At the r2SCAN+rVV10 with HSE06 band edges level, a Ta$_3$B$_2$(100) contact on SiB$_3$(010), lattice match 2 (remark: this method failed a lab check: a barrier's change between two metals on one substrate) shows an electron injection barrier of 0.406 eV and a hole injection barrier of 1.78 eV.
According to r2SCAN+rVV10, Sr$_2$SnS$_4$(100) on a Cu$_2$O(110) substrate has a W$_{sep}$ of 1.07 J m-2, a shortest nearest-neighbor distance across the interface of 2.14 angstrom and an interfacial dipole energy of -2.46 eV.
At the r2SCAN+rVV10 level, Cr$_3$C$_2$(001) on a MgAg(110) substrate shows a W$_{sep}$ of 2.89 J m-2, a shortest nearest-neighbor distance across the interface of 2.47 angstrom and a work function of Cr$_3$C$_2$ minus that of MgAg of 0.624 eV.
According to r2SCAN+rVV10 with HSE06 band edges, Pm-3m Sc3InN(111) on R-3m Ca2Pt3O8(0001) (remark: this method failed a lab check: a barrier's change between two metals on one substrate) has an electron injection barrier of 0.960 eV and a hole injection barrier of 2.00 eV.